Pb3GeS4 [Pmn21] by DFT-PBEsol -> orientationally averaged effective hole mass (harmonic average) 0.285 m₀
monoclinic C₁₄H₄Te₁₂ [P2₁] by rev-vdW-DF2 -> orientationally averaged effective hole mass (harmonic average) 0.886 m₀
rhombohedral Ge₄Sb₂S₇ [R3̄m], -1% uniaxial deformation along [11̄00] by r2SCAN+rVV10 (remark: doubtful) -> orientationally averaged effective hole mass (harmonic average) 0.223 m₀
trigonal LaGaN₂ [P3₁21] by DFT-PBEsol -> orientationally averaged effective hole mass (harmonic average) 1.261 m₀
rhombohedral ScGe₃O₆H₃ [R3m] by DFT-r2SCAN (remark: doubtful) -> orientationally averaged effective hole mass (harmonic average) 4.142 m₀
rhombohedral NaYPo₂ [R3̄m] by LDA (VWN) -> orientationally averaged effective hole mass (harmonic average) 0.207 m₀
gamma-TeO2 [P212121], +6.75% shear strain between [010] and [100] by DFT-HSE06 (remark: doubtful: two programs disagree under PBEsol) -> orientationally averaged effective hole mass (harmonic average) 2.927 m₀
layered perovskite Sr₂Nb₂O₇ [Cmc2₁], -3% uniaxial deformation along [100] by DFT-PBEsol -> orientationally averaged effective hole mass (harmonic average) 1.994 m₀, energy relative to the unstrained structure 8.851 meV per atom, applied uniaxial stress (σ > 0 for tension) -6.361 GPa
trigonal ScInAlN₃ [P3m1], +1.2% uniaxial deformation along [0001] by LAK -> orientationally averaged effective hole mass (harmonic average) 0.620 m₀
monoclinic P₂TeSeS [C2/m] by PBEsol+D3(BJ) (remark: doubtful: it relaxed to a cell whose proportions differ from the given one's by over 8%) -> orientationally averaged effective hole mass (harmonic average) 0.132 m₀
ZrPtO4 [I41md] by DFT-PBEsol -> orientationally averaged effective hole mass (harmonic average) 1.502 m₀, Hill-averaged shear modulus GH 74.32 GPa, E_Hill 201.2 GPa, elastic stiffness constant C11 429.9 GPa, elastic stiffness constant C12 26.55 GPa
orthorhombic CSe₂ [Pbcn] by MGGAC (remark: doubtful) -> orientationally averaged effective hole mass (harmonic average) 1.065 m₀
monoclinic Ca₅O₄Se [C2/m] by DFT-r2SCAN (remark: doubtful) -> orientationally averaged effective hole mass (harmonic average) 0.596 m₀
rhombohedral CB₄Cl₆O [R3m] by PBEsol+D3(BJ) (remark: doubtful) -> orientationally averaged effective hole mass (harmonic average) 4.241 m₀
cubic Lu₂Si₂O₇ [Fd3̄m], at the lattice parameters of Sc₂Si₂O₇ by DFT-r2SCAN -> orientationally averaged effective hole mass (harmonic average) 1.324 m₀
triclinic C₄H₄Cl₂ [P1̄], at a pressure of 1.5 GPa by PBEsol+D3 -> orientationally averaged effective hole mass (harmonic average) 2.850 m₀
monoclinic ordered GaTe₀.₂₅Se₀.₇₅ [Cm] by rev-vdW-DF2 -> orientationally averaged effective hole mass (harmonic average) 0.181 m₀, relative energy E_rel (reference: Pm ordering) -1.956 meV per atom
tetragonal Al₄P₃Bi [I4̄2m] by DFT-PBEsol (remark: doubtful) -> orientationally averaged effective hole mass (harmonic average) 0.266 m₀
orthorhombic ordered Mg₀.₅Cd₀.₅Se [Amm2] by WC -> orientationally averaged effective hole mass (harmonic average) 0.625 m₀
Ga2TeSe2 [P1], +2.4% biaxial strain in the (001) plane by GLLB-SC -> orientationally averaged effective hole mass (harmonic average) 0.402 m₀
In3Al4P4As3 [R3m] by DFT-r2SCAN -> orientationally averaged effective hole mass (harmonic average) 0.265 m₀
cubic Cs₆TaNbSe₈ [P4̄3m] by HLE17 -> orientationally averaged effective hole mass (harmonic average) 2.347 m₀
triclinic C₁₂H₁₈Cd₂Cl₄N₆Te₂ [P1̄] by rVV10 (remark: doubtful) -> orientationally averaged effective hole mass (harmonic average) 1.454 m₀
trigonal ordered HfS₀.₅Se₁.₅ [P3m1] by r2SCAN+D3(BJ) -> orientationally averaged effective hole mass (harmonic average) 0.281 m₀
rhombohedral C₃I₃N₃ [R3̄c] by r2SCAN+D3(BJ) (remark: doubtful) -> orientationally averaged effective hole mass (harmonic average) 3.427 m₀
monoclinic Pb₃Sn₂MgS₆ [C2/m] by DFT-r2SCAN -> orientationally averaged effective hole mass (harmonic average) 0.137 m₀, Hill-averaged shear modulus GH 19.92 GPa, E_Hill 52.01 GPa, ν_VRH 0.306, longitudinal sound speed in the polycrystalline material 3.441 km s⁻¹
triclinic C₁₆H₁₀CdN₄O₂ [P1̄] by vdW-DF-cx -> orientationally averaged effective hole mass (harmonic average) 2.505 m₀
monoclinic Sc₂BiSbS₆ [Cm] by r2SCAN+rVV10+SOC -> orientationally averaged effective hole mass (harmonic average) 0.693 m₀
monoclinic LiCu₂TaSeS₃ [C2] by DFT-r2SCAN (remark: doubtful) -> orientationally averaged effective hole mass (harmonic average) 0.951 m₀
monoclinic Li₂MgSnS₄ [Pc] by DFT-PBEsol -> orientationally averaged effective hole mass (harmonic average) 0.700 m₀
hexagonal HgZnSSe [P6₃mc] by MGGAC -> orientationally averaged effective hole mass (harmonic average) 0.347 m₀, median optical transition energy 6.102 eV
tetragonal SrHfO₃ [I4/mcm], -0.75% uniaxial deformation along [110] by SCAN+rVV10 (remark: doubtful) -> orientationally averaged effective hole mass (harmonic average) 2.234 m₀